1. free-standing (011) slab of polar orthorhombic (Pca21) HfO2 with 16 cation layers, polar axis [001], no adsorbates, faces labeled by the initial (as-cut) polarization direction: r²SCAN on r²SCAN+rVV10 geometries (remark: not checked against measurements; the film left that phase as it relaxed, and what it became depends on the search; the phase may yet survive in DFT; a lower form may have been missed) surface excess energy per unit area relative to the parent crystal, averaged over both sides 1.759 J/m2, ΔE vs. bulk monoclinic (P21/c) 316.5 meV per cation, difference in vacuum energy level, positively poled face minus negatively poled face 0.00 eV
2. gas-phase dissociation In(OiPr) → In + OiPr: CCSD(T)//ωB97X-D3(BJ) (remark: not checked against measurements) bond dissociation energy at 0 K 3.57 eV
3. amorphous indium gallium zinc oxide with an atomic ratio of In:Ga:Zn = 1:2:1, O atom (neighbours Ga at 1.91 Å (which has 3 O), Zn at 1.94 Å (4 O), Zn at 1.99 Å (4 O), In at 2.31 Å (6 O); 2.91 Å from the defect) at an O vacancy (charge +1; the missing O was bonded to 2 In and 1 Ga; nearest metals Ga at 1.9 Å, In at 2.2 Å, In at 2.3 Å, Zn at 2.9 Å and In at 3.7 Å): r2SCAN (remark: a learned potential made the glass; this form is never the stable one in HSE06) atomic s spin population ρ_s in the PAW sphere 0.006 electrons, spin-up minus spin-down p occupancy of the atom's PAW sphere 0.052 electrons
4. surface reaction CHNH_ads → CNH_ads + H_ads on tetragonal MoSi2(110) terminated by both Mo and Si atoms: rev-vdW-DF2 (remark: not checked against measurements) reaction energy at infinite separation of the adsorbed species 0.94 eV
5. H-covered Si(001)-2×1, reaction AsH3(g) + H* → AsH2* + H2(g) (exchange with a surface group; the two bonds swap partners) at a surface Si atom, 2.36 nm² cell: HSE06-D3(BJ)//r²SCAN+rVV10 (remark: not checked against measurements) surface reaction barrier from the adsorbed reactant, E_act 2.09 eV, transition-state energy relative to the separated reactants 1.76 eV, E_a,rev (from adsorbed products) 2.32 eV, overall kinetic barrier for reaction and desorption (largest cumulative climb between any state and a later one) 2.09 eV
6. CH3CH2I adsorbed on Ir(111): RPBE//rev-vdW-DF2 (remark: the same calculation in rev-vdW-DF2 missed its lab check) ΔE_ads (negative for stable adsorption) -0.15 eV, formation energy relative to CH4(g), HI(g) and H2(g) 1.31 eV
7. amorphous indium gallium zinc oxide with an atomic ratio of In:Ga:Zn = 3:2:1, Zn atom (bonded to 4 O at 2.03 to 2.11 Å), melt-quench model no. 2, without defects: r2SCAN (remark: such values missed their lab check; a learned potential made the glass) QCC C_Q for Zn-67 15.2 MHz, electric field gradient asymmetry parameter 0.64
8. pair of neutral Cl and Y atoms in vacuum, lowest state found, E(AB) − E(A) − E(B): scalar-relativistic CCSD(T) (remark: not checked against measurements) energy relative to the separated atoms at R = 1.4 Å 24.20 eV, energy relative to the separated atoms at R = 1.5 Å 14.76 eV, energy relative to the separated atoms at R = 1.6 Å 8.139 eV, energy relative to the separated atoms at R = 1.8 Å 0.223 eV, energy relative to the separated atoms at R = 2 Å -3.491 eV, energy relative to the separated atoms at R = 2.2 Å -4.975 eV